DFT results

| Compound | Case | Theory | Remark | H–P stretching force constant for the nearest P atom [eV/Å²] | H–Ga stretching force constant for the nearest Ga atom [eV/Å²] | Bond-stretching force constant between hydrogen and each of its 2nd to 4th closest gallium atoms [eV/Å²] | Bond-stretching force constant between hydrogen and each of its 2nd to 4th closest phosphorus atoms [eV/Å²] |
|---|---|---|---|---|---|---|---|
| GaP | interstitial H atom (Hᵢ), in the q = +1 charge state | PBEsol | rough, as an atom is too loosely held to be harmonic | 16.3 | 1.1 | 0.2 | 0.4 |